Simulation summary

Formula & Space group & Case & Functional & net unpaired spin on all carbon atoms combined [electrons] & net unpaired spin on all nickel atoms combined [electrons] & net unpaired spin on all silicon atoms combined [electrons] \\
\hline
3C-SiC & F-43m & Ni on Si's site, 3C polytype, charge -1, spin 3/2, about Td symmetry & r2SCAN on HSE06 geometries & 1.24 & 1.54 & 0.22 \\